Simulation summary

- ordered In0.6Ga0.4Sb in Cm, #8, neutral O at an interstitial site, 30-atom cell, from the pure elements: r²SCAN+rVV10 ΔEf -1.54 eV
- V2Pt3S3Se7, free-standing 2D crystal: GAM maximum site-projected spin moment 1.449 μB
- ZrGa2Al3 (001) surface in C2/c, #15, 7.8 Å film: DFT-r2SCAN density of states within about 0.2 eV of the Fermi energy 0.298 states/eV per atom
- Ir4Ni5 in I4/mmm, (110) surface, 11.0 Å film: DFT-HSE06 density of states within about 0.2 eV of the Fermi energy 1.008 states/eV per atom
- ZrTi2Sn2S10, free-standing 2D crystal: N12 ionization potential 6.36 eV
- MgSeO3 (100) surface in Pnma, #62, 11.8 Å film: SCAN electron affinity 3.23 eV
- La4FeCuCo2Ge8 in Cm, #8: DFT-r2SCAN density of states within about 0.4 eV of the Fermi energy 0.500 states/eV per atom
- half-Heusler ScNiBi in F-43m, (110) surface, 10.9 Å film: DFT-r2SCAN electron work function 3.79 eV
- ordered YSe0.25S1.75 in P1, #1: DFT-HSE06 mean nearest-neighbor distance dNN(Se) 2.807 Å
- ScInO3 in R3, #146, In-site Cd (site 1 of 2), 1 in 8: DFT-PBEsol net magnetic moment of the simulation cell (spin only) 1 μB, maximum site-projected spin moment 0.125 μB
- Nb2MoSe6 in C2/m, #12, free-standing 2D crystal, 1 layer: r²SCAN+D3(BJ) formation energy from the elements -0.75 eV/atom
- MgO: mTASK calculated largest energy gap near the Fermi level 7.670 eV, calculated energy gap between occupied and unoccupied states 7.670 eV [lab value: band gap = 7.77 eV (rocksalt, 300 K)]
- AlBiV2O8 in P-1, #2: PET-MAD-S 1.6+D3(BJ) (machine-learned potential) cell volume per atom 11.2 Å3/atom
- Ga3AlP3Sb in Pmm2, #25, neutral Al antisite on the Sb site, 32-atom cell: DFT-r2SCAN (remark: doubtful: the moment doesn't fit the electron count, so bands are partly filled on this k-mesh) calculated largest energy gap near the Fermi level 0.303 eV, calculated energy gap between occupied and unoccupied states 0.000 eV
- CsClF6 in R-3, (11-20) surface, 7.9 Å film: DFT-HSE06 surface formation energy 0.02 J m-2
- SrThBr6 in Pmma, #51: r²SCAN+rVV10 (remark: doubtful: it includes the strain energy of another functional's geometry) formation energy from the elements -2.35 eV/atom
- W8Mo in I4/mmm, #139: EAM (force field) Hill shear modulus 153.6 GPa, polycrystalline Young's modulus (Hill) 393.9 GPa, elastic constant C11 504.9 GPa, elastic constant C12 199.5 GPa, elastic constant C13 199.0 GPa, elastic constant C33 504.0 GPa
- Sc5PdNi4 in P4/mmm, #123, neutral Ni vacancy (site 1 of 2), 40-atom cell: DFT-PBEsol density of states within about 0.4 eV of the Fermi energy 0.705 states/eV per atom
- fcc NpH2: DFT (LDA) (remark: not the ground state) elastic constant C44 24.97 GPa, maximum site-projected spin moment 2.820 μB, νH 0.431, longitudinal sound velocity vl (polycrystalline) 2.967 km/s, polycrystalline transverse sound velocity 1.033 km/s, Debye temperature from elastic constants 157.2 K
- Hf2Pt2Se3Te5 in P1, V substituting for Pt (site 2 of 2), 1 in 4: rVV10 spin polarisation in the vicinity of the Fermi level 28.29 %
- MnGe4Se5 (110) surface in I4, #79, 12.3 Å film: DFT-r2SCAN electron affinity 3.74 eV
- La2NiAl4Ge2 (100) surface in I4/mmm, #139, 8.5 Å film: DFT-r2SCAN electron work function 3.48 eV
- ScInSe2 in R-3m, (11-20) surface, 5.8 Å film: DFT-HSE06 mean NN distance 2.752 Å, height difference between the highest and lowest nuclei in the film 4.413 Å, smallest interatomic separation 2.543 Å
- Ba9In4 in I4/m: DFT-PBEsol formation energy from the elements -0.32 eV/atom